With SevenNet-0 (machine-learned potential), we obtain for neutral As<sub>Cu</sub> (9-fold site) in tetragonal CaCu<sub>8</sub>As<sub>4</sub> (space group I4/m) (relative to the pure elements, supercell of 26 atoms) a formation energy of 1.0 eV.
With HSE06, we obtain for neutral Va<sub>Ge</sub> in tetragonal AgCuHgGeSe<sub>4</sub> (space group I-4) (relative to the pure elements, supercell of 32 atoms) (remark: doubtful: it includes the strain energy of another functional's geometry) a formation energy of 4.3 eV.
With PBEsol, we obtain for neutral Va<sub>Sn</sub> (site 3 of 5) in tetragonal La<sub>3</sub>ScSn<sub>12</sub> (space group P4/mmm) (relative to the pure elements, supercell of 32 atoms) a formation energy of 1.1 eV.
Calculations on neutral Va<sub>Sb</sub> (4-fold site) in tetragonal Sr<sub>2</sub>Rh<sub>4</sub>NiSb<sub>3</sub> (space group P-4m2) (relative to the pure elements, supercell of 30 atoms) with PBEsol yield a formation energy of 2.7 eV.
With r²SCAN+D3(BJ)-ATM+SOC, we obtain for neutral Zn<sub>Cu</sub> (site 1 of 2) in tetragonal PtCu<sub>6</sub>Zn (space group P4/mmm) (relative to the pure elements, supercell of 32 atoms) (remark: doubtful: it includes the strain energy of another functional's geometry) a formation energy of -0.3 eV.
Calculations on neutral Va<sub>Ga</sub> in orthorhombic LaHfAu<sub>2</sub>Ga<sub>2</sub> (space group Amm2) (relative to the pure elements, supercell of 24 atoms) with AM05 (remark: doubtful: it includes the strain energy of another functional's geometry) yield a formation energy of 2.5 eV.
With PBEsol, we obtain for neutral Va<sub>Ni</sub> (16-fold site) in tetragonal MgNi<sub>3</sub> (space group P-4m2) (Mg-rich case, periodic cell with 24 atoms) a formation energy of 1.0 eV.
With SevenNet-0 (machine-learned potential), we obtain for neutral Va<sub>In</sub> (site 1 of 2) in rhombohedral YIn<sub>3</sub>Te<sub>4</sub> (space group R-3m) (relative to the pure elements, supercell of 32 atoms) a formation energy of 0.5 eV.
Calculations on neutral Va<sub>Si</sub> (site 4 of 4) in monoclinic SnSi<sub>2</sub> (space group P2/m) (Si-rich case, periodic cell with 24 atoms) with vdW-DF3-opt1 (remark: doubtful: it includes the strain energy of another functional's geometry) yield a formation energy of 1.0 eV.
Calculations on neutral Y<sub>i</sub> in NaCl-type YSe (Se-rich case, periodic cell with 32 atoms) with PBEsol yield a formation energy of 9.4 eV.
Calculations on neutral Va<sub>Sc</sub> (site 2 of 2) in rhombohedral ordered Sc<sub>0.8</sub>In<sub>0.2</sub>N (space group R-3m) (relative to the pure elements, supercell of 30 atoms) with PBEsol yield a formation energy of 9.4 eV.
With LDA, we obtain for neutral Va<sub>Zr</sub> (site 1 of 2) in orthorhombic Zr<sub>3</sub>N<sub>2</sub> (space group Immm) (Zr-rich case, periodic cell with 35 atoms) (remark: doubtful: it includes the strain energy of another functional's geometry) a formation energy of 4.5 eV.
Calculations on neutral Mg<sub>Rh</sub> in orthorhombic Mg<sub>2</sub>RhIn<sub>3</sub> (space group Pmma) (relative to the pure elements, supercell of 24 atoms) with TM (remark: doubtful: it includes the strain energy of another functional's geometry) yield a formation energy of 2.0 eV.
Calculations on neutral Va<sub>Mg</sub> in tetragonal Mg<sub>2</sub>Au<sub>9</sub>Zn (space group P4/mmm) (relative to the pure elements, supercell of 24 atoms) with r²SCAN+SOC yield a formation energy of 1.8 eV.
Calculations on a neutral In-on-Al antisite (site 1 of 4) in InAl3P4 (space group P-4m2) (32-atom cell, from the pure elements) with r²SCAN+D3(BJ)-ATM yield a formation energy of 0.8 eV.
Calculations on neutral Ru<sub>Ti</sub> in hexagonal Ti<sub>3</sub>Ru<sub>2</sub>Sn<sub>3</sub> (space group P-62m) (relative to the pure elements, supercell of 24 atoms) with r²SCAN yield a formation energy of 1.8 eV.
With BEEF-vdW, we obtain for neutral Va<sub>Ga</sub> (5-fold site) in tetragonal CaZnGa<sub>3</sub> (space group I-4m2) (relative to the pure elements, supercell of 25 atoms) (remark: doubtful: it includes the strain energy of another functional's geometry) a formation energy of 0.6 eV.
With PBEsol, we obtain for neutral Va<sub>U</sub> in cubic Ba<sub>2</sub>UNiO<sub>6</sub> (space group Fm-3m) (relative to the pure elements, supercell of 40 atoms) (remark: doubtful) a formation energy of 12.8 eV.
With SOGGA, we obtain for a neutral Ca vacancy in CaPd2Sn (space group P63/mmc) (32-atom cell, from the pure elements) (remark: doubtful: it includes the strain energy of another functional's geometry) a formation energy of 3.4 eV.
Calculations on neutral O<sub>i</sub> in orthorhombic ordered ScTe<sub>0.25</sub>Se<sub>0.75</sub> (space group Pmmm) (relative to the pure elements, supercell of 32 atoms) with SevenNet-l3i5 (machine-learned potential) yield a formation energy of -4.1 eV.
Calculations on neutral Va<sub>In</sub> (next to 1 Ga and 3 Se) in triclinic InGa<sub>2</sub>TeSe<sub>2</sub> (space group P1) (relative to the pure elements, supercell of 36 atoms) with HSE06+D3(BJ) (remark: doubtful: it includes the strain energy of another functional's geometry) yield a formation energy of 3.2 eV.
Calculations on neutral Va<sub>Pd</sub> in orthorhombic Ca<sub>2</sub>PdCuAl<sub>4</sub> (space group Amm2) (relative to the pure elements, supercell of 32 atoms) with PBEsol yield a formation energy of 2.8 eV.
Calculations on neutral Va<sub>Mo</sub> in tetragonal NbMoO<sub>4</sub> (space group I-4m2) (relative to the pure elements, supercell of 30 atoms) with TM (remark: doubtful: it includes the strain energy of another functional's geometry) yield a formation energy of 1.5 eV.
With PBEsol, we obtain for neutral Hf<sub>Cd</sub> (site 3 of 3) in monoclinic Cd<sub>3</sub>Ga<sub>2</sub>HfO<sub>8</sub> (space group Cm) (relative to the pure elements, supercell of 28 atoms) a formation energy of -4.2 eV.
With MACE-MPA-0 (machine-learned potential), we obtain for neutral O<sub>i</sub> in rhombohedral Ga<sub>3</sub>N<sub>2</sub>P (space group R3) (relative to the pure elements, supercell of 24 atoms) a formation energy of -1.2 eV.
With LDA, we obtain for neutral Zn<sub>Mg</sub> (site 2 of 2) in orthorhombic ordered Mg<sub>0.5</sub>Zn<sub>0.5</sub>O (space group Cmmm) (relative to the pure elements, supercell of 24 atoms) (remark: doubtful: it includes the strain energy of another functional's geometry) a formation energy of 2.9 eV.
With PET-OMAD-S (machine-learned potential), we obtain for neutral Se<sub>Ag</sub> (site 1 of 2) in orthorhombic MgAg<sub>2</sub>TeSe<sub>4</sub> (space group Imma) (relative to the pure elements, supercell of 32 atoms) a formation energy of 0.1 eV.
With PBEsol, we obtain for a neutral Os vacancy (6-fold site) in YbOs2 (space group P63/mmc) (36-atom cell, Yb-rich) a formation energy of 2.6 eV.
With SevenNet-0 (machine-learned potential), we obtain for neutral Ga<sub>Fe</sub> in tetragonal VFe<sub>4</sub>Ga<sub>3</sub> (space group I4/mmm) (relative to the pure elements, supercell of 32 atoms) a formation energy of 0.9 eV.
With vdW-DF2, we obtain for neutral Va<sub>Ba</sub> in rhombohedral BaPt<sub>2</sub>CuGa<sub>4</sub> (space group R-3m) (relative to the pure elements, supercell of 32 atoms) (remark: doubtful: it includes the strain energy of another functional's geometry) a formation energy of 1.1 eV.
With optB88-vdW, we obtain for a neutral H interstitial in Na3Ca3AlSb4 (space group P63mc) (44-atom cell, from the pure elements) (remark: doubtful: it includes the strain energy of another functional's geometry) a formation energy of 0.9 eV.
Calculations on neutral Au<sub>Si</sub> in hexagonal YAuSi (space group P6<sub>3</sub>/mmc) (relative to the pure elements, supercell of 24 atoms) with r²SCAN+D3(BJ)-ATM+SOC (remark: doubtful: it includes the strain energy of another functional's geometry) yield a formation energy of 0.8 eV.